{"compound": "ordered Sr0.5Ca0.5SnO3", "space_group": "I-42m", "method": "GGA-PBE", "ΔEf [eV/atom]": -2.20}